Computed values

the MoGe$_{2}$(100) (Pnma)/BN(0001) (P6$_{3}$/mmc) interface was studied in r²SCAN+rVV10 with HSE06 band edges (remark: this method failed a lab check: a barrier's change between two metals on one substrate), where its barrier height Φ$_{Bn}$ equals 3.34 eV and its barrier height Φ$_{Bp}$ equals 2.17 eV. Within r²SCAN+rVV10 with HSE06 band edges, monolayer WSe2 on Rh(110) (remark: this method failed a lab check: a barrier's change between two contacts, against spectra) is found to have a barrier height Φ$_{Bn}$ of 0.913 eV and a barrier height Φ$_{Bp}$ of 0.836 eV. R-3m PtCoO2(0001) on P21/c Ba2Bi2O5(100) was studied in r²SCAN+rVV10 with HSE06 band edges (remark: this method failed a lab check: a barrier's change between two metals on one substrate), where its barrier height Φ$_{Bn}$ equals 1.37 eV and its barrier height Φ$_{Bp}$ equals 1.36 eV. Within r²SCAN+rVV10 with HSE06 band edges, the LaSn$_{3}$(100) (Pm$\bar{3}$m)/Zr$_{3}$GeO$_{8}$(001) (I$\bar{4}$2m) interface (remark: this method failed a lab check: a barrier's change between two metals on one substrate) is found to have a barrier height Φ$_{Bn}$ of 0.94 eV and a barrier height Φ$_{Bp}$ of 4.78 eV. the MnSb(10$\bar{1}$0) (P6$_{3}$/mmc)/GdScO$_{3}$(001) (Pnma) interface was studied in r²SCAN+rVV10 with HSE06 band edges (remark: this method failed a lab check: a barrier's change between two metals on one substrate; 4f levels left out), where its barrier height Φ$_{Bn}$ equals 3.11 eV and its barrier height Φ$_{Bp}$ equals 3.17 eV. ZrRu on GaN(000-1) was studied in r²SCAN with HSE06 band edges (remark: this method failed its lab check), where its barrier height Φ$_{Bn}$ equals 0.67 eV and its barrier height Φ$_{Bp}$ equals 2.49 eV. the NiB/3C-SiC(110) metal-semiconductor junction was studied in r²SCAN with HSE06 band edges (remark: this method failed its lab check), where its barrier height Φ$_{Bn}$ equals 0.62 eV and its barrier height Φ$_{Bp}$ equals 1.60 eV. the YC$_{2}$/diamond(110) metal-semiconductor junction was studied in r²SCAN with HSE06 band edges (remark: this method failed its lab check), where its barrier height Φ$_{Bn}$ equals 4.14 eV and its barrier height Φ$_{Bp}$ equals 1.16 eV. Within r²SCAN with HSE06 band edges, the ZrBi/Si(110) metal-semiconductor junction (remark: this method failed its lab check) is found to have a barrier height Φ$_{Bn}$ of 0.41 eV and a barrier height Φ$_{Bp}$ of 0.70 eV. Within r²SCAN+rVV10 with HSE06 band edges, V(110) on rock salt-type LiCl(001) is found to have a barrier height Φ$_{Bn}$ of 2.77 eV. the Nb$_{3}$Ga$_{2}$/H-terminated diamond(110) metal-semiconductor junction was studied in r²SCAN with HSE06 band edges (remark: this method failed its lab check), where its barrier height Φ$_{Bn}$ equals 4.90 eV and its barrier height Φ$_{Bp}$ equals 0.39 eV. Within r²SCAN with HSE06 band edges, the WGe$_{2}$/InAlAs$_{2}$(001) metal-semiconductor junction (remark: this method failed a lab check: a barrier's change between two contacts on one III–V crystal; this method failed a lab check: a barrier's change between two nitrides or other such compounds on Si or Ge) is found to have a barrier height Φ$_{Bn}$ of 0.56 eV and a barrier height Φ$_{Bp}$ of 0.80 eV. the Pd(110) (Fm$\bar{3}$m)/SiGe(110) (F$\bar{4}$3m) interface was studied in r²SCAN+rVV10 with HSE06 band edges (remark: this method failed a lab check: a barrier's change between two metals on one substrate), where its barrier height Φ$_{Bn}$ equals 0.78 eV and its barrier height Φ$_{Bp}$ equals 0.23 eV. Within r²SCAN+rVV10 with HSE06 band edges, P63/m Nb3S4(10-10) on Pm-3m SrZrO3(110) (remark: this method failed a lab check: a barrier's change between two metals on one substrate) is found to have a barrier height Φ$_{Bn}$ of 1.08 eV and a barrier height Φ$_{Bp}$ of 3.77 eV. Within r²SCAN with HSE06 band edges, the V/AlGaN$_{2}$(000$\bar{1}$) metal-semiconductor junction (remark: this method failed its lab check) is found to have a barrier height Φ$_{Bn}$ of 1.55 eV and a barrier height Φ$_{Bp}$ of 2.63 eV. Within r²SCAN with HSE06 band edges, RuGa on Ge(001) (remark: this method failed its lab check) is found to have a barrier height Φ$_{Bn}$ of 0.67 eV and a barrier height Φ$_{Bp}$ of -0.01 eV. Within r²SCAN with HSE06 band edges, ScSi on Si(001) (remark: this method failed its lab check) is found to have a barrier height Φ$_{Bn}$ of 0.26 eV and a barrier height Φ$_{Bp}$ of 0.86 eV. Within r²SCAN with HSE06 band edges, the NbGe$_{2}$/AlGaAs$_{2}$(001) metal-semiconductor junction (remark: this method failed a lab check: a barrier's change between two contacts on one III–V crystal; this method failed a lab check: a barrier's change between two nitrides or other such compounds on Si or Ge) is found to have a barrier height Φ$_{Bn}$ of 1.07 eV and a barrier height Φ$_{Bp}$ of 0.67 eV. Within r²SCAN+rVV10 with HSE06 band edges, the V$_{2}$AlC(0001) (P6$_{3}$/mmc)/Bi$_{2}$Ti$_{4}$O$_{11}$(201) (C2/c) interface (remark: this method failed a lab check: a barrier's change between two metals on one substrate) is found to have a barrier height Φ$_{Bn}$ of 0.37 eV and a barrier height Φ$_{Bp}$ of 3.19 eV. Within r²SCAN with HSE06 band edges, V3Rh on InGaP2(001) (remark: this method failed its lab check) is found to have a barrier height Φ$_{Bn}$ of 0.80 eV and a barrier height Φ$_{Bp}$ of 0.94 eV. Mo on AlN(10-10) was studied in r²SCAN with HSE06 band edges (remark: this method failed its lab check), where its barrier height Φ$_{Bn}$ equals 2.73 eV and its barrier height Φ$_{Bp}$ equals 2.88 eV. Within r²SCAN+rVV10 with HSE06 band edges, Sb(0001) on scheelite-type CaWO$_{4}$(001) is found to have a barrier height Φ$_{Bn}$ of 1.22 eV. Cu(111) on TiO$_{2}$(110) (brookite type) was studied in r²SCAN+rVV10 with HSE06 band edges, where its barrier height Φ$_{Bn}$ equals 0.44 eV. Within r²SCAN with hybrid band edges, amorphous Sc0.6Ti0.4O1.7 on GaN (remark: a learned potential made the glass; this method failed a lab check: barrier for electrons) is found to have a conduction-band offset (Sc$_{0.6}$Ti$_{0.4}$O$_{1.7}$ minus GaN) of 1.185 eV.